Simulation summary

wurtzite AlAs (P63mc) by DFT-HSE06 → mh* (harmonic average over directions) 0.318 m₀, modulus of rigidity (Hill average) 43.06 GPa, Young's modulus E in the Hill approximation 108.6 GPa, C11 138.8 GPa, C12 50.89 GPa, C13 36.06 GPa; vs experiment: AlAs (F-43m): shear modulus 44 GPa, Young's modulus 116 GPa
ordered LiBa0.5Sr0.5Bi (P-3m1) by DFT (LDA) → mh* (harmonic average over directions) 0.096 m₀
In5AlAs4P2 (P1) by DFT-r2SCAN → mh* (harmonic average over directions) 0.174 m₀, mixing energy relative to In5AlAs6 and In5AlP6 in the R3 structure 4.018 meV atom⁻¹
Rb2SnBr5Cl (I4mm) by DFT-r2SCAN (remark: doubtful) → mh* (harmonic average over directions) 1.154 m₀
Cu2MoSe4 (I-42m), 2D form, 4L by rVV10 → mh* (harmonic average over directions) 0.992 m₀
Hf2Pt2GaBi (I-42d) by MS1 → mh* (harmonic average over directions) 0.340 m₀
Li2PdZnO4 (P2/m) by DFT-PBEsol (remark: doubtful: the gap is so narrow that the bands may be inverted) → mh* (harmonic average over directions) 1.238 m₀
GaAlSbP (Pm) by DFT-PBEsol → mh* (harmonic average over directions) 0.137 m₀, mixing energy relative to GaAlSb2 and GaAlP2 in the R3m structure 71.11 meV atom⁻¹
CaMgTe2Mo2O12 (P-4) by SOGGA11 → mh* (harmonic average over directions) 3.022 m₀, median optical excitation energy 6.933 eV
ordered ZnSe0.4Te0.6 (Imm2) by DFT (LDA) → mh* (harmonic average over directions) 0.381 m₀
CaGe2O5 (Pbam) by DFT-r2SCAN (remark: doubtful) → mh* (harmonic average over directions) 3.664 m₀
RbKPtTe2 (Imm2) by DFT-r2SCAN (remark: doubtful) → mh* (harmonic average over directions) 1.605 m₀
CdBiS2Cl (C2/m) by DFT-PBEsol → mh* (harmonic average over directions) 0.925 m₀, modulus of rigidity (Hill average) 21.23 GPa, Young's modulus E in the Hill approximation 55.03 GPa, Poisson's ratio (Hill) 0.296, longitudinal sound speed in the polycrystalline material 3.493 km/s
ordered Cs1.5Na1.5As (R-3m) by DFT-PBEsol (remark: doubtful: the gap is so narrow that the bands may be inverted) → mh* (harmonic average over directions) 1.546 m₀
Mg2MnCl6 (C2/m), 2D form, thickness 1 layer by DFT-HSE06 → mh* (harmonic average over directions) 1.267 m₀, maximum spin magnetic moment on a single atom 4.608 Bohr magnetons
MnAlSi (I4mm) by DFT-r2SCAN (remark: doubtful) → mh* (harmonic average over directions) 1.096 m₀
Zn8Te3Se5 (Cm) by HSE06+D3 → mh* (harmonic average over directions) 0.379 m₀, mixing energy relative to ZnTe and ZnSe in the R-3m structure 9.738 meV atom⁻¹
Mg2Cd2Te3S (Cm) by DFT-r2SCAN → mh* (harmonic average over directions) 0.380 m₀, modulus of rigidity (Hill average) 15.02 GPa, Young's modulus E in the Hill approximation 40.35 GPa, mixing energy relative to MgCdTe2 and MgCdS2 in the Cm structure 24.98 meV atom⁻¹, Poisson's ratio (Hill) 0.343, longitudinal sound speed in the polycrystalline material 3.726 km/s
CdGeBr4 (C2/m) by N12 (remark: doubtful) → mh* (harmonic average over directions) 1.399 m₀
SrBiCuS2Te (Cmcm) by DFT-PBEsol → mh* (harmonic average over directions) 0.749 m₀
scandium vanadate (ScVO4) (Cmcm) by DFT-PBEsol (remark: doubtful) → mh* (harmonic average over directions) 1.921 m₀
BaBF5 (Amm2) by DFT-HSE06 (remark: doubtful) → mh* (harmonic average over directions) 3.716 m₀
Cs2KNa3I6 (Cm) by SOGGA → mh* (harmonic average over directions) 1.109 m₀
Pb3ZnSTeSe2 (Amm2) by DFT-HSE06 (remark: doubtful: it relaxed to a cell whose proportions differ from the given one's by over 8%) → mh* (harmonic average over directions) 0.286 m₀, mixing energy relative to Pb3ZnSTe3 and Pb3ZnSSe3 in the Amm2 structure 29.01 meV atom⁻¹